Calculated properties

| compound | case | functional | remark | stable charge state at the VBM of 4H-SiC [e] | q(EF = EC), 4H-SiC [e] |
|---|---|---|---|---|---|
| a C vacancy near the interface of SiO2 on the polar faces of 4H-SiC (model 3) | 1.2 Å into the 4H-SiC from interface 1, the Si face, (0001), of 4H-SiC against SiO2, at a site bonded to 4 Si | TASK | one site in one model; shallow levels aren't counted; the defect moves or rebonds away from this site | 2 | -2 |
| C dangling bond (backed by three Si) with added SH near the interface of Al2O3 on 4H-SiC(0001) | 1.1 Å from the Al₂O₃/4H-SiC(0001̄) C-face interface (interface 2), on the 4H-SiC side | HSE | one site in one model; shallow levels aren't counted; a lower structure may be missing; the passivant also bonds to other atoms; the passivant doesn't stay bonded at the defect; the defect moves or rebonds away from this site; a nearby site is lower; a lower state of another sort isn't counted; its depth differs with its charge | 0.00 | -2 |